Calculated properties

| Compound | Space group | Method | Atomic volume [Å³/atom] |
|---|---|---|---|
| Ba15Hf16GeO48 | R3m | DFT-PBEsol | 14.4 |
| Cu5Ga7Sr | #44 | DFT-r2SCAN | 15.3 |